Computed values

Calculations on monoclinic Al(NO<sub>3</sub>)<sub>3</sub>·6H<sub>2</sub>O (C2/c, No. 15) with HSE yield a heat of formation of -0.97 eV/atom. As measured, Al(NO3)3(H2O)6 (phase not stated) has a formation enthalpy of -680.89 kcal/mol (298 K).
With GGA-PBEsol, we obtain for orthorhombic Cr<sub>3</sub>B<sub>4</sub> (Immm, No. 71) a heat of formation of -0.51 eV/atom. Experiment gives it a formation enthalpy of -0.4163 eV/atom (orthorhombic, 298 K).
Calculations on zinc blende ZnO with HSE yield a heat of formation of -1.53 eV/atom. In the lab, ZnO (P63mc) shows a formation enthalpy of -348.11 kJ/mol (298 K).
Calculations on orthorhombic Y<sub>3</sub>Ge<sub>3</sub>Si<sub>2</sub> (Fdd2, No. 43) with r²SCAN yield a heat of formation of -0.77 eV/atom.